First-principles data

compound & space group & method & saturation magnetization [T] & DOS spin polarization at E$_F$ [%] \\
\hline
VFeZn$_2$ & I4/mmm, tetragonal & DFT-r2SCAN & 0.21 & 2 \\
Fe$_{12}$As$_5$ & R32, rhombohedral & DFT-r2SCAN & 1.51 & -39 \\
Fe$_4$Ni$_5$Pt & C2/m, monoclinic & DFT-r2SCAN & 1.59 & -54 \\
Mn6FeSnN2 & P4/mmm & DFT-r2SCAN & 1.56 & -6 \\
La$_6$RuIn$_2$ & P-62m, hexagonal & DFT-r2SCAN & 0.058 & 13 \\
LiMgPtO4 & Imma & DFT-r2SCAN & 0.15 & -89 \\
AgI$_2$Cl$_4$ & Imm2, orthorhombic & r2SCAN+rVV10 & 0.007 & -46 \\
InV$_2$Cl$_6$ & P-31m, trigonal & r2SCAN+U+rVV10 & 0.28 & -3 \\